Calculated properties

Q: What does LDA give for a freestanding sheet of molybdic anhydride-II (P21/m) (2-layer stack)?
A: The CBM depth below vacuum is 7.13 eV.
Measurements on MoO3 (Pnma) find an electron affinity of 6.4 eV.